Simulation summary

Within DFT-PBEsol, the ledge along [1-210] characteristic of vicinal planes tilted towards (10-10) from the (10-11) face of hexagonal Co (space group P63/mmc) (unreconstructed, terrace ending in a close pair of planes, one layer high, from the vicinal (20-21) surface with terraces 8.0 Å wide, lowest-energy edge termination in PBEsol, whose least coordinated atom is Co with 8 neighbours) is found to have a step relaxation energy per period (unrelaxed minus relaxed) of 23 meV, a broken-bond count per step-edge repeat length (terrace contribution subtracted, neighbour cut-off 2.92 Å) of 0.56, a repeat distance along the step of 2.45 angstrom and a height of the surface step of 1.87 angstrom.

Within DFT-PBEsol, the [11-2]-oriented open step edge on the (111) face of NiSi2 (fluorite structure, unreconstructed, terrace ending in a whole Si-Ni-Si layer, one layer high, from the vicinal (375) surface with terraces 9.5 Å wide, third lowest-energy edge termination in PBEsol at midway chemical potentials, whose least coordinated atom is Ni with 4 neighbours, with 1 fewer Si atom per period than the crystal and its terraces would have) is found to have a step relaxation energy per period (unrelaxed minus relaxed) of 365 meV, a broken-bond count per step-edge repeat length (terrace contribution subtracted, neighbour cut-off 2.80 Å) of 4, a repeat distance along the step of 6.60 angstrom and a height of the surface step of 3.11 angstrom.